DFT results

amorphous In-Ga-Zn-O (In:Ga:Zn = 2:1:1), O atom (bonded to 2 In, 1 Ga and 1 Zn at 1.85 to 2.38 Å), defect-free, quenched sample 1 / LAK on r2SCAN geometries (remark: such values missed their lab check; a learned potential made the glass) / ¹⁷O QCC (C_Q) 3.09 MHz